First-principles data

Within LAK + Landauer transport, Ru at the Σ3 (112)[1-10] symmetric tilt grain boundary (coherent twin) in bcc Mo (occupying Mo lattice sites, 2.74 solutes per nm²) (remark: the same calculation in r2SCAN missed its lab check on pure metals' clean boundaries; may not be converged) is found to have a segregation-induced change in GB specific resistance of 0.023 fΩ m², an area-normalized resistance of 0.699 fΩ m², a ⟨R⟩, average electron reflection probability of 44.6 % and a G/A (Landauer) of 0.6384 ×10¹⁵ S/m².